First-principles data

compound	space group	system	functional	remark	result
Mo(CO)2(NO)* dissociation into Mo(CO)2* and NO* on Mo(111)	-	-	optB88-vdW//rev-vdW-DF2	this method puts whole depositions too far uphill	reaction energy with each species adsorbed separately 0.05 eV
*CH3CCHCCH3 → *CH3CCHCCH2 + *H on the Co/Si-terminated CoSi(100) facet	-	-	rev-vdW-DF2	not checked against measurements	reaction energy with each species adsorbed separately -0.15 eV
gas-phase dissociation Si(nPr)Cl3 → Si(nPr)Cl2 + Cl	-	-	ωB97M-V//ωB97X-D3(BJ)	not checked against measurements	bond dissociation energy at 0 K 4.88 eV
gaseous SiClI3⁻	-	doublet, anion of: chlorotriiodosilane	ωB97X-D3(BJ)	-	zero point energy (ZPE) 0.105 eV; min. harmonic vib. freq. 37 1/cm; largest harmonic wavenumber 488 1/cm
adsorbate-free W (110) facet	-	F atom (bonded to Si) of intact adsorbed SiF4, coverage 0.88 per nm²	r²SCAN on r²SCAN+rVV10 geometries	partly dissociated, with a bond stretched by over 18%; at best metastable, as a reacted form is lower	Q_Bader of F (ground state) -0.83 e; F Bader charge (core-hole state, incl. hole charge) -0.04 e; increase in the adsorbate's Bader electron population with the core hole (an overestimate of the charge transfer) 0.59
methylated amorphous SiO2 (a model of SiOCH), with 2.8 Si-CH3 and 1.4 OH per nm²	-	reaction Si(OH)(OtBu)3 → C12H27O4Si* + H* (by O-H scission, opening one of the surface's Si-O bonds; Si(OH)(OtBu)3 = tris(tert-butoxy)(hydroxy)silane), 1.45 nm² cell, gas at 10 Pa	transition-state theory on rev-vdW-DF2//r²SCAN+rVV10	this method missed its lab check on sticking probabilities; a lower path may exist; one patch of a glass that a learned potential made; the slab may have a lower form; with estimated vibrations	log10 of the net turnover frequency in s⁻¹ at 150 °C, neglecting competing reactions -9.6; log10 of the net turnover frequency in s⁻¹ at 250 °C, neglecting competing reactions -8.6; log10 of the net turnover frequency in s⁻¹ at 350 °C, neglecting competing reactions -7.9; log10 of the net turnover frequency in s⁻¹ at 450 °C, neglecting competing reactions -7.4
RhF3 adsorbed on Si-terminated MnP-type RhSi(011) (axes b < a < c)	-	-	rev-vdW-DF2	this method missed its lab check	surface binding energy of the adsorbate, E_b (negative if bound) -5.20 eV; formation energy w.r.t. Rh(s) + HF(g) + H2(g) -0.37 eV
the gas-phase dissociative ionization e⁻ + AsH2Me → AsHMe⁺ + H + 2 e⁻	-	-	PBE0-D3(BJ)//ωB97X-D3(BJ)	not checked against measurements	thermochemical threshold E_th(0 K) 11.54 eV
a-In-Ga-O (cation ratio In:Ga = 1:5)	-	Ga atom (bonded to 5 O at 1.84 to 2.17 Å), defect-free, quenched sample 1	DFT-r2SCAN	such values missed their lab check; a learned potential made the glass; the sign means little, as η is near 1	quadrupole interaction constant C_Q of the ⁷¹Ga nucleus -24.7 MHz; η (EFG) 0.90
bare (111) face of copper	-	reaction TaCl5 → TaCl4* + Cl* at a full inhibitor layer of butanethiol (bound by BuSH → C4H9S* + ½ H2; 6.1 per nm²), less one molecule per cell,, 1.48 nm² cell	rev-vdW-DF2//r²SCAN+rVV10	not checked against measurements	transition-state energy relative to the separated reactants 0.61 eV; activation energy E_a referenced to the adsorbed state 1.25 eV; transition-state destabilization by the inhibitor (positive if raised), inhibited minus uninhibited surface at their respective best sites 1.37 eV; ΔE_rxn (separated reactants → adsorbed products) 0.51 eV
monoclinic HfO2	P21/c	Sc on Hf's site, charge 0, spin 1/2, about C1 symmetry, nucleus: O with 2 Hf at 2.02 to 2.10 Å and 1 Sc at 2.05 Å, 2.76 Å from the atom with the most spin	DFT-HSE06	a lower, rearranged state exists	¹⁷O A_iso -6.08 MHz; A_dip(¹⁷O) (A∥ = A_iso + 2A_dip) -5.78 MHz; ¹⁷O quadrupole coupling constant 0.70 MHz; quadrupole asymmetry parameter 0.42; Voronoi spin population of the atom 0.032 electrons; integrated s spin density inside the atomic PAW sphere 0.001 electrons
monoclinic (P21/c) ZrO2 with Y on 6.25% of the cation sites, Si on 3.12% of the cation sites and compensating vacancies on 1.56% of the O sites	-	stress-free, one quasi-random Zr29Y2SiO63 cell	r²SCAN+rVV10	-	monoclinic angle β 99.3 degrees; average volume per cation 35.46 Å^3